Simulation summary

With HSE06 hybrid DFT, we obtain for Au on Si's site near the interface of pseudomorphic Si0.75Ge0.25 on Si(001) (2.1 Å into the Si0.75Ge0.25 from interface 1, site bonded to 4 Si) (remark: one site in one model) a net spin moment (charge state +1) of 0.00 μB, a length of the Au atom's shortest bond, to Si (charge state +1) of 2.429 Å and an intrinsic atomic orbital (IAO) charge of the Au atom (charge state +1) of 0.61 e.

Calculations on the etch step COF2(g) → COF (on 1 Ni and 1 O) + F (on 2 Ni), with the surface's Ni-O parted (COF2 breaking its C-F bond) on bare NiO(100) surface (cell area 1.38 nm²) with ωB97M-V//r²SCAN+rVV10 (remark: not checked against measurements; a higher saddle may lie on the way; a lower path may exist; no Hubbard U; the path starts from an adduct; the saddle covers only a later part of the step; the saddle covers only part of the step; the saddle may be that of another motion) yield an activation barrier (from the adsorbed state) of 0.75 eV, a transition-state energy (relative to the separated reactants) of -0.31 eV and a reverse barrier of 0.01 eV.

Calculations on Al-precovered Ru(0001) (13.8 Al per nm²) with adsorbed RuCl4 (A = 1.02 nm²) with optB88-vdW//rev-vdW-DF2 (remark: the same calculation in rev-vdW-DF2 missed its lab check on clean surfaces) yield an adsorption energy (negative if bound) of -5.91 eV.

With r²SCAN+rVV10, we obtain for the band of the O-H stretch of hydrogen-bonded OH bonded to Si (the highest in wavenumber of 3 such; one mode per cell) at the reacting site after the step O-H* + SiMe3(OMe) → O-SiMe2(OMe)* + CH4 on amorphous SiO2 with 4.1 OH per nm² (1.5 nm² cell) (remark: not checked against measurements; one small patch, and a learned potential made the glass; the product may have lower forms) an infrared intensity (per cell, field normal to the surface) of 12 km/mol.

Calculations on the H-N interstitial pair in Nb [Im-3m] (108-site supercell, pair separation 3.74 Å, 1 common host neighbor, H coordinated by 4 Nb and N by 6 Nb) with RPBE on rescaled r²SCAN geometries (remark: not checked against measurements; the interaction reaches far, so further shells and periodic images may matter) yield a binding energy (positive if they attract) of 0.038 eV.

With optB88-vdW//rev-vdW-DF2, we obtain for CHOH adsorbed on the Ir(211) surface with 1.6 preadsorbed Cp ligands per nm² (A = 1.82 nm²) (remark: the same calculation in rev-vdW-DF2 missed its lab check on clean surfaces; the clean surface's cell may differ in width) a change in adsorption energy from the clean surface (positive if weaker) of -0.02 eV.

Calculations on the dissociation of adsorbed MoO2Br2 into adsorbed MoO2Br and Br on the I-covered, Si-terminated Mo3Si(110) surface (5.9 I nm⁻²) (A = 1.35 nm²) with rev-vdW-DF2 (remark: this method missed its lab check on clean surfaces' barriers; the barrier may be far too high, as the path may not begin at the reactant's lowest pose; the layer rearranges into a higher form than its reference, and a lower one may exist; only an estimate, as no saddle converged) yield an energy of the transition state relative to the gas-phase reactant of -0.33 eV and an energy of the transition state less that on the clean surface, both relative to the gas of 2.55 eV.

Calculations on the gas-phase dissociation TaCl5(NCMe)⁻ → TaCl4(NCMe)⁻ (rearranged) + Cl (NCMe: acetonitrile) with ωB97M-V//ωB97X-D3(BJ) (remark: not checked against measurements; the ion may have a lower form) yield a dissociation energy at 0 K of 3.06 eV.

Calculations on a vacuum-separated Hf0.5Zr0.5O2 (100) slab containing 8 cation planes and constructed from the tetragonal structure (space group P42/nmc) (indexed using lattice parameters 3.6, 3.6 and 5.2 Å, Hf planes alternating with Zr planes, 3 O-to-NH exchange(s) per 37 Å² on each of the two surfaces) with PBEsol on r²SCAN+rVV10 geometries (remark: not checked against measurements; the bare film is only metastable; it may have no barrier to the lower form; only metastable) yield an energy change from the bare film (per O replaced by NH, taking up NH3 and giving off H2O, negative if favorable) of 0.791 eV.

With HSE06 on r²SCAN geometries, we obtain for an O atom (bonded to 2 In and 1 Ga; to 1 In, 1 Ga and 1 Zn without the defect; 2.71 Å from the defect) at an O vacancy holding one H (charge +1; as H on metal; the missing O was bonded to 3 In; nearest metals In at 2.0 Å, In at 2.1 Å, In at 2.4 Å, Ga at 3.1 Å and Zn at 3.3 Å) in amorphous mixed oxide of indium, gallium and zinc in the atomic proportions 2:3:1 (remark: such values missed their lab check; a learned potential made the glass) a quadrupole coupling C_Q of ¹⁷O of 3.85 MHz.

Calculations on the intermediate in the aqueous oxidation of the Si-Ge bond of Si(GeH3)2(OH)-GeH3 (a cluster model of SiGe) by H2O2 with F⁻ (3 further explicit waters, etchant at 1 mol/L, its parts already together, multistep oxidation; at this point: adduct) with B3LYP-D4/C-PCM yield a Si-Ge distance (bond to the leaving group) of 2.401 Å.

Calculations on the reaction Si-Si + HCl → Si-Cl + H-Si of one molecule with one Si-Si bond in hydrogenated amorphous Si network (H12Si108) in which 10% of the atoms are H (d(Si–Si) = 2.29 Å for a single typical bond, attacked Si: 1 H, 3 Si, leaving Si: 4 Si at 103/113/123° to the bond) with r²SCAN+rVV10 (remark: a learned potential made the glass; some cells of the glass have a lower form) yield a zero-point correction to the energy of the molecule beside the bond before it reacts (relative to the free gas and the empty glass) of 0.05 eV.

Calculations on an aluminum substitutional on boron in h-BN (at the measured lattice, charge -1, spin 1/2, about Cs symmetry, nucleus: Al with 3 N at 1.78 to 1.79 Å, part of the defect, 2.42 Å from the atom with the most spin) with HSE06 hybrid DFT (remark: this charge is never the stable one; the isotropic part lacks core polarization) yield an isotropic ²⁷Al hyperfine coupling a of 375 MHz and an axial ²⁷Al hyperfine coupling b (A∥ = a + 2b) of 28.6 MHz.

Calculations on AlSb (F-43m) at a substitutional O doping level of 2.7×10²⁰ cm⁻³ (Sb-site dopant fraction x = 1.56%) (periodic array of neutral dopants, undoped r2SCAN+rVV10 lattice, site symmetry 3m, no SOC) with LAK on r²SCAN geometries (remark: not checked against measurements) yield a dopant scattering potential for electrons (rms matrix element times cell volume, between states 1.02 Å⁻¹ apart and 0.02 eV from the band edge) of 100 eV Å³.

Calculations on the transition structure of aqueous In-O bond scission by water in the In(OH)F(H2O)-OIn(OH)2(H2O) cluster representing In2O3 (3 further explicit waters, in pure water, hydrolysis; at this point: In-O breaks) with B3LYP-D4/C-PCM yield a magnitude of the imaginary frequency of 85 cm-1.

With rev-vdW-DF2//r²SCAN+rVV10, we obtain for the reaction PH2* + H* → PH* + H2(g) (elimination from an adsorbed fragment; the group's H leaves with the other site's H) at a threefold atom at the trench's edge and the dimer atom that it bears (Ga-PH2 and As-H) on otherwise clean GaAs(001)-β2(2×4) (2.55 nm² cell) (remark: not checked against measurements; the path's product lies well above the lowest) a reaction energy (to the separated products) of 1.24 eV, a reaction energy (to the adsorbed products, before desorption) of 1.17 eV and a desorption energy of the gaseous product of 0.06 eV.

With ωB97X-D3(BJ), we obtain for the gas-phase oxidative addition Ir(CH2CHCH2)(CO)3 + HI → IrH(CH2CHCH2)I(CO)3 (remark: the path may end in a higher isomer of the product) a reaction entropy at 298 K and 1 bar of -136.2 J/(mol K) and a zero-point contribution to the reaction enthalpy of 11.0 kJ/mol.

Calculations on Ge on B's site at the As core of the 30° Shockley partial in BAs [F-43m] (Burgers vector 1/6⟨112⟩, line along ⟨110⟩, glide plane (111), core structure: glide set, with its core atoms paired along the line, one defect per 13.5 Å of line) with HSE06 on r²SCAN geometries (remark: not checked against measurements; includes the potential of a charged line, which depends on the cell) yield a transition level above the bulk valence band (+1/-1, at the core) of 0.82 eV.

Calculations on Fe migration by the vacancy mechanism in RuTi [Pm-3m] (on Ru's site, paired with a vacancy of Ru) with PBEsol on r²SCAN geometries (remark: not checked against measurements; an upper bound; activation energies built on it missed their lab check) yield a migration barrier (in all three dimensions) of 4.21 eV and a top of the highest hop in which the guest moves (above the lowest guest-vacancy pair) of 3.58 eV.

With rev-vdW-DF2, we obtain for the surface dissociation step Hf(NH3)Br2* + * → Hf(NH3)Br* + Br* on Hf/N-terminated HfN(100) a Hf-Br distance in the transition state (breaking bond) of 3.78 Å, a magnitude of the transition state's imaginary frequency (rigid slab) of 35 cm-1, a net Bader charge on the adsorbate in the transition state of -0.50 e and a zero-point correction to the forward barrier of -0.02 eV.

Calculations on a zirconium substitutional on zinc in GaInO4Zn [R3m] (ordered model, q = +2, n_def = 1×10²⁰ cm⁻³, without phonon-carrier scattering) with PBEsol (partly with r²SCAN force constants) + T-matrix and Boltzmann transport (remark: the same calculation in r2SCAN missed its lab check on dopants that give free carriers; the defect's scattering is probably a little low; the real, disordered material conducts heat much less well) yield a mean phonon-defect scattering rate (0.5 THz) of 0.016 ns⁻¹ and a mean phonon-defect scattering rate (1.5 THz) of 1.9 ns⁻¹.

Calculations on a rocksalt (RS) Zn0.67Mg0.33O supercell with 8.33 substitutional Na atoms per 100 cation sites and 4.17 compensating vacancies per 100 O sites (zero external stress, random alloy modelled by one Zn28Mg16Na4O46 SQS) with r²SCAN+rVV10 yield an effective coordination number of Zn of 5.5, a mean bond length of Zn of 2.105 Å, an effective coordination number of Mg of 5.8, a mean bond length of Mg of 2.098 Å, an effective coordination number of Na of 5.7 and a mean bond length of Na of 2.259 Å.

Calculations on the reaction Si-O + H2S → Si-SH + H-O of one molecule with one Si-O bond in SiOCN (amorphous, 11 at% H, model formula Si40O40N18C10H14) (for cleavage of one 1.63 Å bond selected for a low transition-state energy, where the attacked Si has 4 O neighbors and the departing O has 2 Si neighbors, with an Si–O–Si angle of 156°) with r²SCAN on r²SCAN+rVV10 geometries (remark: the same calculation in r2SCAN+rVV10 missed its lab check on reaction energies; the glass is a bond-switching model) yield a reaction energy (from the free gas and the empty glass, negative if favourable) of 0.53 eV.

Calculations on La on Al's site in alpha-Al2O3 [R-3c] (neutral, La relaxed off the site) with PBEsol (partly with r²SCAN force constants) + T-matrix (remark: not checked against measurements) yield a lowest resonant phonon-scattering frequency (sharp or broad, from the scattering phase shifts) of 3.4 THz.

With r2SCAN meta-GGA, we obtain for Li migration by the interstitial mechanism in Ti2AlC [P63/mmc] a Bader charge of Li (in the lowest state) of 0.77 e, a magnetic moment of Li (in the lowest state) of 0 μB, a relaxation volume (in the lowest state) of 8.8 Å³, a shortest Li-Al distance (in the lowest state) of 2.22 Å and a shortest Li-Ti distance (in the lowest state) of 2.86 Å.

With RPBE//rev-vdW-DF2, we obtain for cyclo[CH2CH2CHCHCH]* → CpH* + H* on Al-terminated NiAl(100) (remark: not checked against measurements) a reaction energy (each species adsorbed separately) of -0.31 eV.

With LAK on r²SCAN geometries, we obtain for an H on metal at an O vacancy holding two H (charge +2) in amorphous mixed oxide of indium, gallium and zinc in the atomic proportions 10:1:1 (remark: such values missed their lab check, which had only other elements; a learned potential made the glass; some sites include a lasting rearrangement of the glass) a size of the quadrupole coupling C_Q of ²H (mean over 7 sites) of 0.056 MHz, a size of the quadrupole coupling C_Q of ²H (lowest of 7 sites) of 0.022 MHz, a size of the quadrupole coupling C_Q of ²H (highest of 7 sites) of 0.077 MHz and a scatter (1σ) of the size of the quadrupole coupling C_Q of ²H (over 7 sites) of 0.021 MHz.

With r²SCAN with HSE06 band edges, we obtain for a strontium substitutional on scandium in Al7N8Sc [Cm] (alloy with ordered site occupancies) (remark: a further charge may be stable; this method missed its lab check) a highest stable charge of 1 e and a lowest stable charge of -1 e.

With rev-vdW-DF2//r²SCAN+rVV10, we obtain for the reaction O-H* + InMe3 → O-InMe2* + CH4 (first ligand exchange) on TiN(111) surface with every next-layer N site taken by O and H bound to one O in three (surface supercell of 0.93 nm²) (remark: r2SCAN+rVV10 missed its lab check on barriers) an activation barrier (from the adsorbed state) of 0.27 eV, a transition-state energy (relative to the separated reactants) of -0.76 eV and a reverse barrier (from the adsorbed products) of 1.27 eV.

With HSE06 on r²SCAN+rVV10 geometries, we obtain for a freestanding (101)-oriented HfO2 thin film 8 cation layers thick, cut from the ferroelectric orthorhombic Pca2_1 phase (bulk P along [001], HF surface density of 1 per 36 Å² on each of the two faces) (remark: not checked against measurements; the bare film is only metastable; it may have no barrier to the lower form; sensitive to the arrangement of H; only metastable) a change in ionisation energy from the bare film (from the bulk band edge, mean of both faces) of 1.21 eV.

With DD-r²SCAN, we obtain for the complex formed by a magnesium substitutional on indium and a nitrogen substitutional on oxygen in bixbyite In2O3 [Ia-3] (most stable geometry for each charge state) (remark: the supercell may bias an open shell's anisotropy; not checked against measurements) a lowest principal value of the elastic dipole (positive if it expands the crystal) (charge +1, Fermi level at the valence band top) of -5.2 eV, a middle principal value of the elastic dipole (positive if it expands the crystal) (charge +1, Fermi level at the valence band top) of 1.1 eV and a highest principal value of the elastic dipole (positive if it expands the crystal) (charge +1, Fermi level at the valence band top) of 2.8 eV.

With HSE06 hybrid DFT, we obtain for As replacing In near the interface of HfO2 on In-terminated InAs(001) (3.5 Å into the InAs from interface 2, the lower cation-terminated (001) face of InAs against HfO2, at a site bonded to 4 As) (remark: one site in one model; one charge is only metastable; this method missed its lab check) a transition level above valence band of amorphous HfO2 (+2/0) of 2.64 eV, a transition level below conduction band of amorphous HfO2 (+2/0) of 2.91 eV, a transition level above valence band of InAs (+1/0) of 0.46 eV, a transition level below conduction band of InAs (+1/0) of -0.21 eV, a transition level above valence band of amorphous HfO2 (+1/0) of 2.58 eV and a transition level below conduction band of amorphous HfO2 (+1/0) of 2.98 eV.